Simulation summary

Calculations on Pd2CuAl3 in P-3m1 with r²SCAN yield a bulk resistivity at room temperature of 7 micro-ohm cm.